Computed values

formula	symmetry	method	remark	energy of mixing from PbS and PbTe in the Fm-3m structure [meV/atom]
Pb4Te3S	Pm-3m	HSE06 hybrid DFT	doubtful: it includes the strain energy of another functional's geometry	62.78
Pb4TeS3	Pm-3m	r2SCAN meta-GGA	doubtful: the cell and its end members may not have kept one structure	78.50
Pb2TeS	P4/mmm	HSE06 hybrid DFT	doubtful: it includes the strain energy of another functional's geometry	93.50